Compound  Symmetry  Theory  Remark  Highest zone-center phonon frequency [cm⁻¹]
YPdP  P63/mmc  vdW-DF3-opt2  without LO-TO splitting  316